Simulation summary

LDA run on hexagonal Ta2NbN3 (tantalum niobium nitride) in P-62c, no. 190, (10-10) surface plane, film 9.1 angstroms in thickness finished: work function = 4.64 eV
PBE run on C54-TiSi2(0 0 1) surface, film 4.3 angstroms in thickness finished: work function = 3.97 eV; vs lab value: TiSi2 (Fddd): work function 3.95 eV
r2SCAN+rVV10 run on trigonal intermetallic Fe3Co2Ni(11-20) surface in P-3m1, no. 164, film 6.0 angstroms in thickness finished: work function = 4.99 eV
WC+SOC run on B1 HfC(0 0 1) surface, film 7.0 angstroms in thickness finished: work function = 3.90 eV; vs lab value: HfC (Fm-3m): work function 3.47 eV (298 K)
PBE+D3(BJ) run on MoPBr in R3m, sheet, 4 layers (remark: doubtful) finished: work function = 3.59 eV
r2SCAN run on VO2, (100) film, about 9 Å thick, with S for the outermost O finished: work function = 6.11 eV
PBE run on hexagonal ordered Sc2In0.5Ga0.5(11-20) surface in P-6m2, no. 187, film 5.0 angstroms in thickness finished: work function = 3.46 eV
PBEsol run on CrMnAs2, (010) film, about 12 Å thick (on the ordered crystal's own axes), with Mo for the outermost Cr finished: work function = 3.63 eV
PBEsol run on orthorhombic ordered PdGe0.5Si0.5(1 0 0) surface in Pmn2_1, no. 31, film 3.5 angstroms in thickness finished: work function = 4.81 eV
PBEsol run on CaAgZn in C2/m, (001) surface, 5.3 Å film finished: work function = 2.84 eV
r2SCAN run on tetragonal CeNi2Ge2 (cerium nickel germanide) in I4/mmm, no. 139, (1 0 0) surface plane, film 8.2 angstroms in thickness finished: work function = 3.98 eV
RPBE run on LaIrSi3 in I4mm, (100) surface, 6.4 Å film finished: work function = 3.98 eV
WC run on tetragonal intermetallic NiCuAl2(1 1 0) surface in P4/mmm, no. 123, film 10.2 angstroms in thickness finished: work function = 4.73 eV
PBEsol run on tetragonal AuTlSe2 (gold thallium selenide) in I-4m2, no. 119, (1 0 0) surface plane, film 5.5 angstroms in thickness finished: work function = 4.88 eV
r2SCAN run on intermetallic Ni2Ag3, film, in (100) orientation,, t ≈ 8 Å, outermost Ag atoms replaced with Mg finished: work function = 3.71 eV
PBE run on tetragonal Co2NiSi6 (cobalt nickel silicide) in I4/mmm, no. 139, (1 0 0) surface plane, film 7.6 angstroms in thickness finished: work function = 4.99 eV
LDA run on orthorhombic ordered W0.5Mo0.5N(1 0 0) surface in Imm2, no. 44, film 4.3 angstroms in thickness finished: work function = 4.25 eV
PW91 run on intermetallic LiAg, film, in (110) orientation,, t ≈ 11 Å, outermost Li atoms replaced with Zn finished: work function = 4.32 eV
vdW-DF-cx run on tetragonal intermetallic Ta2V(1 1 0) surface in I4/mmm, no. 139, film 11.2 angstroms in thickness finished: work function = 4.86 eV
PBEsol run on hexagonal MnSb (manganese antimonide) in P6_3/mmc, no. 194, (11-20) surface plane, film 8.0 angstroms in thickness finished: work function = 4.36 eV
PBE run on trigonal Sn2Pb3Si3 (tin lead silicide) in P3m1, no. 156, (11-20) surface plane, film 6.6 angstroms in thickness finished: work function = 4.20 eV
PBE run on hcp Tc(10-10) surface in P6_3/mmc, no. 194, film 7.1 angstroms in thickness finished: work function = 4.53 eV; vs lab value: Tc (P63/mmc): work function 4.88 eV (polycrystal)
PBE run on orthorhombic TaTiSi2 (tantalum titanium silicide) in Pmc2_1, no. 26, (0 1 0) surface plane, film 10.0 angstroms in thickness finished: work function = 4.25 eV
PBE run on monoclinic ZrW2TiC4 (zirconium tungsten titanium carbide) in C2/m, no. 12, (0 1 0) surface plane, film 6.2 angstroms in thickness finished: work function = 3.89 eV
LDA run on cubic intermetallic IrInBi(1 1 0) surface in F-43m, no. 216, film 11.4 angstroms in thickness finished: work function = 4.62 eV
PW91 run on tetragonal intermetallic RuRhAl2(1 1 0) surface in P4/mmm, no. 123, film 8.4 angstroms in thickness finished: work function = 4.75 eV
r2SCAN run on bcc W(1 1 0) surface, film 11.3 angstroms in thickness finished: work function = 4.82 eV; vs lab value: work function 5 eV (single crystal, (110) face, thermionic emission)
r2SCAN run on orthorhombic Sc3RuC4 (scandium ruthenium carbide) in Immm, no. 71, (1 0 0) surface plane, film 4.9 angstroms in thickness finished: work function = 3.61 eV
PBE run on orthorhombic Hf2Mo2CN(1 0 0) surface in Cmmm, no. 65, film 13.9 angstroms in thickness finished: work function = 3.70 eV
r2SCAN run on tetragonal Ni2B (nickel boride) in I4/mcm, no. 140, (1 0 0) surface plane, film 9.8 angstroms in thickness finished: work function = 4.39 eV
rev-vdW-DF2 run on hexagonal ZrN (zirconium nitride) in P6_3/mmc, no. 194, (10-10) surface plane, film 11.0 angstroms in thickness finished: work function = 4.19 eV; vs lab value: ZrN (Fm-3m): work function 3.9 eV
PBEsol run on tetragonal intermetallic CoPd2Ni2(1 1 0) surface in I4mm, no. 107, film 5.6 angstroms in thickness finished: work function = 4.96 eV